We ran optB88-vdW//rev-vdW-DF2 on the surface reaction CF₂O_ads → CFO_ads + F_ads on single-crystal Ru(0001) (remark: the same calculation in rev-vdW-DF2 missed its lab check) and found that its forward barrier Ea,fwd, referenced to the adsorbed reactant is 0.06 eV and its TS energy vs. gas-phase reactant is -0.85 eV.
When the surface reaction BH₂N(CH₃)₂_ads → BHN(CH₃)₂_ads + H_ads on single-crystal Mo(321) is calculated with RPBE//rev-vdW-DF2, the forward barrier Ea,fwd, referenced to the adsorbed reactant is 0.41 eV and the TS energy vs. gas-phase reactant is -0.91 eV.
We ran rev-vdW-DF2 on the reaction Ir(cod)(Cp)* → Ir(cod)* + (Cp)* on Ir(211) (cod: 1,5-cyclooctadiene) (remark: this method missed its lab check; the path may rise further; only an estimate, as no saddle converged) and found that its forward barrier Ea,fwd, referenced to the adsorbed reactant is 0.57 eV and its TS energy vs. gas-phase reactant is -1.62 eV.
We ran r2SCAN+rVV10//rev-vdW-DF2 on the surface reaction AlHCl_ads → AlCl_ads + H_ads on single-crystal Rh(111) (remark: the same calculation in rev-vdW-DF2 missed its lab check; a bond is so stretched that an adsorbate may be little more than its pieces; the slab's lower magnetic state isn't used) and found that its forward barrier Ea,fwd, referenced to the adsorbed reactant is 0.03 eV.